Computed values

compound, system, theory, remark, activation energy from the adsorbed state [eV], relative energy of the TS (separated reactants = 0) [eV], reverse barrier from the adsorbed products [eV], overall energy barrier including desorption (largest rise from any state to a subsequent one) [eV]
"OH- and H-passivated Si(100)-2×1 with one of each per dimer, lined up on opposite sides of the dimer row", "reaction O-H* + SiH(NMe2)3 → O-SiH(NMe2)2* + HNMe2 (first ligand exchange), A_cell = 1.18 nm²", HSE06-D3(BJ)//r2SCAN+rVV10, r2SCAN+rVV10 missed its lab check on barriers, 0.41, -0.41, 1.27, 0.44